Simulation summary

Li6P2Te7Se [No. 6]; HSE06; computed band gap 1.62 eV